According to HSE06 on r2SCAN+rVV10 geometries, a free-standing (100)-cut membrane of rutile-structured TiO₂ (P42/mnm) comprising 2 cationic layers (before adsorption) (remark: not checked against measurements; the film left that phase as it relaxed, and what it became depends on the search; these methods wrongly put other TiO2 phases below rutile) has an energy relative to the bulk rutile (P42/mnm) phase of 584.1 meV per cation.